Simulation summary

1. In-deficient site (V_In) with added H close to the a-HfO2/a-In2O3 interface, 0.8 Å deep in a-In2O3, measured from interface 1: HSE (remark: one site in one model; the glass itself may hold the carrier; includes a wider rearrangement of the stack; involves a charge at which the stack's own anions bond to each other; this method missed its lab check) +3/+2 trap level above the valence band edge of amorphous In2O3 0.83 eV